{"formula": "amorphous Ge₀.₁₂Si₀.₃₁Te₀.₅₇", "xc": "r²SCAN", "remark": "a learned potential made the glass", "static k value": 12.620}
{"formula": "amorphous La41Hf36Ti23 oxide", "xc": "r²SCAN", "remark": "a learned potential made the glass", "static k value": 21.106}
{"formula": "amorphous Si85B15 oxynitride with 77% N", "xc": "r²SCAN", "remark": "a learned potential made the glass", "static k value": 7.282}
{"formula": "amorphous Ta₀.₈₂Si₀.₁₈O₂.₄₁", "xc": "r²SCAN", "remark": "a learned potential made the glass", "static k value": 13.859}
{"formula": "amorphous 82.3ZrO2·13.5SrO·4.2Sc2O3", "xc": "r²SCAN", "remark": "a learned potential made the glass", "static k value": 22.518}
{"formula": "amorphous Si₀.₈₅P₀.₁₅O₂.₀₈", "xc": "r²SCAN", "remark": "a learned potential made the glass", "static k value": 4.059}
{"formula": "amorphous Zn₀.₆₁Sn₀.₂₁In₀.₁₈Ox", "xc": "r²SCAN", "remark": "a learned potential made the glass", "static k value": 14.544}
{"formula": "amorphous Si56Al44 oxide", "xc": "r²SCAN", "remark": "a learned potential made the glass", "static k value": 5.100}
{"formula": "amorphous Hf60Ba21La19 oxide", "xc": "r²SCAN", "remark": "a learned potential made the glass", "static k value": 17.760}
{"formula": "amorphous Ge₀.₀₈Si₀.₂₉Se₀.₆₃", "xc": "r²SCAN", "remark": "a learned potential made the glass", "static k value": 6.858}
{"formula": "amorphous In48Hf24Sn16W12 oxide", "xc": "r²SCAN", "remark": "a learned potential made the glass", "static k value": 17.565}
{"formula": "amorphous Ta₀.₇Si₀.₁₇Hf₀.₁₃O₂.₃₅", "xc": "r²SCAN", "remark": "a learned potential made the glass", "static k value": 14.964}
{"formula": "amorphous Al₀.₄₄Ge₀.₂₉Si₀.₂₁B₀.₀₆O₁.₇₅", "xc": "r²SCAN", "remark": "a learned potential made the glass", "static k value": 6.325}
{"formula": "amorphous silicon yttrium lanthanum oxynitride (Y/(Si+Y+La) = 0.2, La/(Si+Y+La) = 0.09, N/(N+O) = 0.32)", "xc": "r²SCAN", "remark": "a learned potential made the glass", "static k value": 11.015}
{"formula": "amorphous O-La (40 at.% La, balance O)", "xc": "r²SCAN", "remark": "a learned potential made the glass", "static permittivity relative to vacuum, εr(ω → 0)": 27.33, "ε∞": 4.31}
{"formula": "amorphous Hf56Ta39Si5 oxide", "xc": "r²SCAN", "remark": "a learned potential made the glass", "static k value": 17.256}
{"formula": "amorphous Sc₀.₄Hf₀.₃₁Al₀.₂₉O₁.₆₆", "xc": "r²SCAN", "remark": "a learned potential made the glass", "static k value": 18.021}
{"formula": "amorphous Zn₀.₅₅Al₀.₂₆In₀.₁₃Si₀.₀₆O₁.₂₆", "xc": "r²SCAN", "remark": "a learned potential made the glass", "static k value": 11.672}
{"formula": "amorphous Al₀.₆₂La₀.₂₉Si₀.₀₉O₁.₅₅", "xc": "r²SCAN", "remark": "a learned potential made the glass", "static k value": 13.044}
{"formula": "amorphous Hf₀.₆₆Ta₀.₃₄O₂.₁₇", "xc": "r²SCAN", "remark": "a learned potential made the glass", "static k value": 18.660}
{"formula": "amorphous Si77Ca23 oxynitride with 77% N", "xc": "r²SCAN", "remark": "a learned potential made the glass", "static k value": 10.497}
{"formula": "amorphous Hf88Al12 oxide", "xc": "r²SCAN", "remark": "a learned potential made the glass", "static k value": 18.136}
{"formula": "amorphous Ge₀.₄₄Sb₀.₂₅Se₀.₃₁", "xc": "r²SCAN", "remark": "a learned potential made the glass", "static k value": 24.405}
{"formula": "amorphous Ge34S36Te30", "xc": "r²SCAN", "remark": "a learned potential made the glass", "static k value": 14.630}
{"formula": "amorphous Hf₀.₆₃Al₀.₁₉Si₀.₁₈O₁.₉", "xc": "r²SCAN", "remark": "a learned potential made the glass", "static k value": 14.394}
{"formula": "amorphous Sn53Zn47 oxide", "xc": "r²SCAN", "remark": "a learned potential made the glass", "static k value": 14.836}
{"formula": "amorphous boron zirconium silicon oxynitride (Zr/(B+Zr+Si) = 0.22, Si/(B+Zr+Si) = 0.12, N/(N+O) = 0.17)", "xc": "r²SCAN", "remark": "a learned potential made the glass", "static k value": 7.305}
{"formula": "amorphous Ge₀.₀₅Sb₀.₃₂Se₀.₆₃", "xc": "r2SCAN+rVV10", "remark": "a learned potential made the glass", "ε_static": 24.9}
{"formula": "amorphous La₀.₃₉Hf₀.₂₅Si₀.₂₄Zr₀.₁₂O₁.₈", "xc": "r²SCAN", "remark": "a learned potential made the glass", "static k value": 17.133}
{"formula": "amorphous HfZrOx (Hf:Zr = 93:7)", "xc": "r²SCAN", "remark": "a learned potential made the glass", "static k value": 19.872}
{"formula": "amorphous Ga₀.₇₄In₀.₁₆Zn₀.₁Ox", "xc": "r²SCAN", "remark": "a learned potential made the glass", "static k value": 12.905}
{"formula": "amorphous Al₀.₆₃Hf₀.₃₇O₁.₆₉", "xc": "r²SCAN", "remark": "a learned potential made the glass", "static k value": 11.501}